First-principles data

- α-gallium germanium telluride: r2SCAN+D4 magnetic moment per atom 0.00 μB per atom
- Sn4O(PO4)2 (I-42d): r2SCAN+rVV10 magnetic moment per atom 0.00 μB per atom
- RhMgKF6 (P312): rev-vdW-DF2 magnetic moment per atom 0.00 μB per atom
- SbOCl (antimony oxychloride) (C2/c): r2SCAN+rVV10 magnetic moment per atom 0.00 μB per atom
- AuCu3-type Sn3Th: PBEsol magnetic moment per atom 0.00 μB per atom
- Bi2OS2 (P4/nmm): r2SCAN+D4 magnetic moment per atom 0.00 μB per atom
- AlScCO (P6_3mc): r2SCAN magnetic moment per atom 0.00 μB per atom
- Ir3Rh4P4 (P-6m2): r2SCAN magnetic moment per atom 0.00 μB per atom
- K2TeI2Cl4 (Pnnm): r2SCAN+rVV10 magnetic moment per atom 0.00 μB per atom
- Ga8Yb3 (Immm): r2SCAN magnetic moment per atom 0.00 μB per atom
- La3MoO6(BO3) (P63): r2SCAN+rVV10 magnetic moment per atom 0.00 μB per atom
- Ir3NiLa2 (R-3m): PBE magnetic moment per atom 0.00 μB per atom